An aluminum atom occupying a magnesium lattice site (Al_Mg) in Au6MgNi (P4/mmm) (substitution level 1/4) was studied in mBEEF (remark: doubtful: the cell isn't fully relaxed), where its electronic density of states near the Fermi level (within about 0.4 eV) equals 0.450 states/eV per atom.
A phosphorus atom occupying a tellurium lattice site (P_Te) in LiNaTe (Pnma) (substitution level 1/8) was studied in DFT-HSE06, where its theoretical width of the largest electronic gap close to EF equals 2.773 eV, its theoretical energy gap between occupied and unoccupied states equals 0.000 eV, its total spin moment per cell equals 0.998 μ_B and its maximum site-projected spin moment equals 0.288 μ_B.
As2K (C2/m) was studied in DFT-HSE06, where its formation energy from the elements equals -0.4 eV atom⁻¹. As measured, As2K (phase not stated) has a formation enthalpy of -127.2 kJ/mol (298 K).
Within DFT-r2SCAN, an iron atom occupying a nickel lattice site (Fe_Ni) (site 1 of 2) in Cu4Ni2Pt (R3m) (12.5% Fe substitution) (remark: doubtful) is found to have a spin polarization near the Fermi level of -35.09 % and a total spin moment per cell of 5.566 μ_B.
A 2D slab of NiC4N2H8O4 (C2/m) (number of layers: 1) was studied in PBEsol+U+SOC, where its electron affinity χ equals 2.9 eV.
Within HISS+SOC, a 2D slab of Al3GaN3Sb (P3m1) (2 layers thick) is found to have a theoretical band-gap energy of 0.0 eV.
A sheet of ZrSnTeS3 was studied in DFT-HSE06 (remark: doubtful: this k-mesh is coarse for a metal), where its WF equals 5.7 eV.
Rb substituting for K in CsKZnSn (Amm2) (1 in 8) was studied in DFT-HSE06, where its theoretical width of the largest electronic gap close to EF equals 0.716 eV and its theoretical energy gap between occupied and unoccupied states equals 0.716 eV.
the CoGa3Ni2 (110) surface (P4/mmm) (8.0-Å-thick slab) was studied in SevenNet-0 (machine-learned potential), where its specific surface energy equals 0.9 J/m².
A neutral O vacancy (next to 4 Zn) in MgCd2Zn2O5 (I-4m2) (50-atom cell) was studied in r2SCAN0, where its theoretical width of the largest electronic gap close to EF equals 2.476 eV and its theoretical energy gap between occupied and unoccupied states equals 2.476 eV.
A sulfur atom occupying an oxygen lattice site (S_O) (site 4 of 4) in BaO6PbZr2 (Cm) (substitution level 1/18) was studied in DFT-r2SCAN, where its substitutional energy equals 3.6 eV.
Within r2SCAN+SOC, a neutral ruthenium monovacancy (V_Ru) in La2RuSi (R3m) (cell size N_atoms = 28) (remark: doubtful: the average over energy may be far from the value at the Fermi level itself, and can even change the other way) is found to have an electronic density of states near the Fermi level (within about 0.4 eV) of 0.995 states/eV per atom.
Within HSEsol, a neutral hafnium monovacancy (V_Hf) (site 1 of 4) in CHf4N4Nb (R3m) (cell size N_atoms = 30) is found to have an electronic density of states near the Fermi level (within about 0.4 eV) of 0.193 states/eV per atom.
the CuMgP (001) surface (P4/nmm) (12.2-Å-thick slab) was studied in DFT-HSE06, where its electron affinity χ equals 2.4 eV.
Within DD-RSH-CAM, monoclinic indium germanate is found to have a theoretical width of the largest electronic gap close to EF of 5.572 eV and a theoretical energy gap between occupied and unoccupied states of 5.572 eV. When it is measured, the band gap is 4.43 eV.
Within HSEsol, a 2D slab of BrPoSc (Pmmn) (number of layers: 1) is found to have an electron affinity χ of 4.2 eV.
Within vdW-DF3-opt2, a 2D slab of Cl3LiZn (Cmc21) (number of layers: 1) (remark: doubtful) is found to have a reciprocal of the direction-averaged inverse hole effective mass of 1.214 m0.
Within DFT-r2SCAN, C substituting for N in Mn7PdN2 (P4/mmm) (1 in 8) is found to have an electronic density of states near the Fermi level (within about 0.4 eV) of 0.777 states/eV per atom, a spin polarization near the Fermi level of 28.06 %, a total spin moment per cell of 80.39 μ_B and a maximum site-projected spin moment of 3.481 μ_B.
Within N12, the Ir2Si (001) surface (Pnma) (3.8-Å-thick slab) is found to have a specific surface energy of 2.5 J/m².
O4WZr (I41/amd) was studied in PET-OMAD-S (machine-learned potential), where its min. optical phonon freq. at Γ (imag. as negative) equals 62.26 cm-1.
Ge3O4Zn (Pm) was studied in MACE-MPA-0 (machine-learned potential) (remark: doubtful: it includes the strain energy of another functional's geometry), where its formation energy from the elements equals -1.3 eV atom⁻¹.
Within DFT-PBEsol, CuIn3La3Rh2 (P-62m) is found to have a volume per atom of 22 A^3/atom.
Within DFT-r2SCAN, the Bi2Ti (101) surface (I4/mcm) (11.2-Å-thick slab) is found to have a WF of 4.1 eV.
Within DFT (LDA), a neutral fluorine monovacancy (V_F) (site 1 of 3) in AgCu4F8 (C2/m) (26-atom supercell, elemental reference states) (remark: doubtful: it includes the strain energy of another functional's geometry) is found to have an E_form of 3.4 eV.